compound & symmetry & theory & result \\
\hline
F2 In1 Nb2 O4 & I41/amd & r²SCAN & rms Fermi velocity 2.41 10⁵ m/s \\
Na3BaCa3 & P-6m2 & r²SCAN & rms Fermi velocity 3.76 10⁵ m/s; unscreened plasma frequency along a 2.74 eV; unscreened plasma frequency along b 2.74 eV; plasma frequency for light polarized along c 2.12 eV \\
cubic perovskite BaNbO3 & - & r²SCAN & rms Fermi velocity 6.82 10⁵ m/s; unscreened plasma frequency along a 4.69 eV; unscreened plasma frequency along b 4.69 eV; plasma frequency for light polarized along c 4.69 eV \\
Ag3 Cd3 In1 & I4mm & r²SCAN & rms Fermi velocity 13.69 10⁵ m/s \\
Cu9 Zn5 & R-3m & r²SCAN & rms Fermi velocity 11.01 10⁵ m/s; unscreened plasma frequency along a 8.16 eV; unscreened plasma frequency along b 8.16 eV; plasma frequency for light polarized along c 8.35 eV \\
V1 Zr1 & Pm-3m & r²SCAN & rms Fermi velocity 4.24 10⁵ m/s; unscreened plasma frequency along a 3.33 eV; unscreened plasma frequency along b 3.33 eV; plasma frequency for light polarized along c 3.33 eV \\
Ir1 Pt2 Se4 & R-3m & r²SCAN & rms Fermi velocity 5.36 10⁵ m/s; unscreened plasma frequency along a 5.12 eV; unscreened plasma frequency along b 5.12 eV; plasma frequency for light polarized along c 3.23 eV \\
ReMnB2 & Pmc21 & r²SCAN & rms Fermi velocity 3.24 10⁵ m/s; unscreened plasma frequency along a 3.38 eV; unscreened plasma frequency along b 3.12 eV; plasma frequency for light polarized along c 3.11 eV \\
Ca1 Cu4 P2 & R-3m & r²SCAN & rms Fermi velocity 5.42 10⁵ m/s; unscreened plasma frequency along a 3.26 eV; unscreened plasma frequency along b 3.26 eV; plasma frequency for light polarized along c 2.76 eV \\
MgScTe2 & Pmma & r²SCAN & rms Fermi velocity 4.35 10⁵ m/s; unscreened plasma frequency along a 3.25 eV; unscreened plasma frequency along b 2.38 eV; plasma frequency for light polarized along c 2.58 eV \\
In4 Nb1 & Im-3m & r²SCAN & rms Fermi velocity 4.85 10⁵ m/s; unscreened plasma frequency along a 2.76 eV; unscreened plasma frequency along b 2.76 eV; plasma frequency for light polarized along c 2.76 eV \\
La1 Mg1 Sb2 & Pbcm & r²SCAN & rms Fermi velocity 7.82 10⁵ m/s; unscreened plasma frequency along a 0.82 eV; unscreened plasma frequency along b 1.29 eV; plasma frequency for light polarized along c 5.01 eV; ratio of the largest to the intermediate plasma frequency (r2SCAN) 3.9 \\